{"compound": "La4AuO7", "space_group": "C2/m", "method": "r2SCAN", "real permittivity ε′ at 633 nm": 4.0, "imaginary permittivity ε″ at 633 nm": 0.10}